ordered Sc0.5Al0.5N (P3m1), uniaxial strain ∥ [11-20]: -1.5% | PET-MAD-S 1.6 (machine-learned potential) | volume per atom: 12.3 Å3/atom
barium bismuth tantalum oxide (Ba4BiTaO8) (Cmmm) | rev-vdW-DF2 | electron effective mass: 0.57 m₀
strontium yttrium fluoride (SrY2F8) (C2/m), uniaxial strain ∥ [001]: -0.5% | DFT (PBEsol) | strain energy: 0.138 meV/atom | σ (uniaxial, tension positive): -0.682 GPa
AgAcPH (P4/nmm) | DFT (r2SCAN) | E_f: -0.85 eV/atom
RaCd2As2 (P-3m1) | DFT (PBEsol) | E_f: -0.57 eV/atom
PbPtS3Se (C2/m) | PET-OMAD-S (machine-learned potential) | frequency of the lowest Γ-point optical mode (negative values denote imaginary frequencies): 41.79 cm-1 | directionally averaged lattice thermal conductivity κL at room temperature: 4.933 W/(m K) | isotropic average of the lattice thermal conductivity tensor at room temperature in the absence of isotopic disorder: 4.973 W/(m K)
gallium aluminum antimonide (Ga6AlSb7) (R3m) | PET-MAD-S 1.6 (machine-learned potential) (remark: without LO-TO splitting) | ω_max(Γ): 320 cm-1
ordered Mg0.2Zn0.8Te0.4Se0.6 (P1) | DFT (PBEsol) | static dielectric constant ε0: 10.3
Rb2PdF2Br2 (Pmm2) | HLE16 | theoretical E_gap: 1.35 eV
BaSrBiTaO6 (R3) | AM05 | one-third of the trace of the high-frequency dielectric tensor: 5.449 | long-wavelength index of refraction (isotropic average): 2.334 | birefringence (ne − no): -0.047
RbRhTe2 (R3m) | hybrid DFT (HSE06) | theoretical minimum vertical band gap: 1.374 eV
ruthenium silicide (Ru2Si) (Fm-3m) | DFT (r2SCAN) | E_f: -0.14 eV/atom